Calculated properties

compound & case & functional & remark & result \\
\hline
amorphous GaZnO_x (Ga/Zn = 1/2) & Zn atom (bonded to 4 O; 2.60 Å from the defect) at interstitial H (charge -1; as a hydroxyl; nearest metals Zn at 2.2 Å, Zn at 2.4 Å, Zn at 2.5 Å, Zn at 2.6 Å and Zn at 2.7 Å) & LAK on r²SCAN geometries & such values missed their lab check; a learned potential made the glass; metals trap two of the electrons, and in HSE06 such forms are almost never as stable as charge +1; includes a lasting rearrangement of the glass & ⁶⁷Zn C_Q 36.4 MHz \\
amorphous In-Zn oxide (In:Zn = 2:1) & Zn atom (bonded to 4 O at 1.90 to 2.19 Å), defect-free, quenched sample 3 & r2SCAN meta-GGA & such values missed their lab check; a learned potential made the glass & ⁶⁷Zn C_Q 29.0 MHz; η (EFG) 0.35 \\
a-InGaZnO (In:Ga:Zn = 5:1:6) & Zn atom (bonded to 4 O; to 5 O without the defect; 2.59 Å from the defect) at an O vacancy with one H 2.6 Å away (charge -1; as H on metal; the missing O was bonded to 2 In and 2 Zn; the metals nearest to the vacant site are In at 1.6 Å, In at 1.9 Å, Zn at 2.6 Å, Zn at 2.7 Å and Zn at 2.9 Å) & LAK on r²SCAN geometries & such values missed their lab check; a learned potential made the glass; it may ionize in a larger cell; metals trap two of the electrons, and in HSE06 such forms are almost never as stable as charge +1 & ⁶⁷Zn C_Q 31.9 MHz \\
amorphous Ga-Zn oxide (Ga:Zn = 1:1) & Zn atom (bonded to 4 O at 1.95 to 2.05 Å) (the higher in coupling of 2 such), defect-free, quenched sample 5 & r2SCAN meta-GGA & such values missed their lab check; a learned potential made the glass & ⁶⁷Zn C_Q 14.7 MHz; η (EFG) 0.79 \\